Simulation summary

Compound & Space group & Theory & Result \\
\hline
LaHfZrIr2 & I-4m2 & DFT-r2SCAN & La 5d orbital occupancy per atom 2.1; occupied La 5d band center relative to the Fermi level -2.17 eV; La 4f orbital occupancy per atom 0.1; occupied La 4f band center relative to the Fermi level -1.92 eV; Hf 5d orbital occupancy per atom 2.9; occupied Hf 5d band center relative to the Fermi level -2.37 eV \\
YMgB14 & Imma & DFT-r2SCAN & Y 4d orbital occupancy per atom 1.9; occupied Y 4d band center relative to the Fermi level -4.86 eV; B 2p orbital occupancy per atom 2.4; occupied B 2p band center relative to the Fermi level -6.50 eV \\
Ca2NiIrSb2 & Ibam & DFT-r2SCAN & Sb 5p orbital occupancy per atom 4.2; occupied Sb 5p band center relative to the Fermi level -3.49 eV \\
potassium protactinium zirconium telluride (K4Pa3ZrTe8) & R-3m, no. 166 & r2SCAN+rVV10 & K 3p orbital occupancy per atom 6.0; occupied K 3p band center relative to the Fermi level -15.30 eV; Pa 6d orbital occupancy per atom 2.6; Pa 5f orbital occupancy per atom 1.9; occupied Pa 5f band center relative to the Fermi level -0.73 eV; Zr 4d orbital occupancy per atom 3.0 \\
sodium thallium plutonium fluoride (NaTlPuF6) & P-31c, no. 163 & r2SCAN+U & Tl 6s orbital occupancy per atom 1.9; barycentre of the filled part of the Tl 6s band referenced to the valence band edge E_v -1.89 eV; Tl 6p orbital occupancy per atom 0.3; barycentre of the filled part of the Tl 6p band referenced to the valence band edge E_v -3.38 eV; Pu 6d orbital occupancy per atom 1.2; barycentre of the filled part of the Pu 6d band referenced to the valence band edge E_v -3.77 eV \\
Li2CeLuF8 & I-4 & r2SCAN+U & Ce 5d orbital occupancy per atom 0.9; barycentre of the filled part of the Ce 5d band referenced to the valence band edge E_v -6.50 eV; Ce 4f orbital occupancy per atom 1.2; barycentre of the filled part of the Ce 4f band referenced to the valence band edge E_v -0.33 eV; Lu 5d orbital occupancy per atom 0.9; barycentre of the filled part of the Lu 5d band referenced to the valence band edge E_v -6.53 eV \\
V2MoAu & P4/nmm & DFT-r2SCAN & V 3d orbital occupancy per atom 3.9; occupied V 3d band center relative to the Fermi level -1.66 eV; Mo 4d orbital occupancy per atom 5.4; occupied Mo 4d band center relative to the Fermi level -2.29 eV; Au 5d orbital occupancy per atom 9.6; occupied Au 5d band center relative to the Fermi level -5.07 eV \\
copper magnesium zinc sulfide (CuMgZn2S4) & I-42m, no. 121 & DFT-r2SCAN & Cu 3d orbital occupancy per atom 9.5; occupied Cu 3d band center relative to the Fermi level -2.08 eV; Zn 3d orbital occupancy per atom 10; occupied Zn 3d band center relative to the Fermi level -6.31 eV; S 3p orbital occupancy per atom 5.2; occupied S 3p band center relative to the Fermi level -2.71 eV \\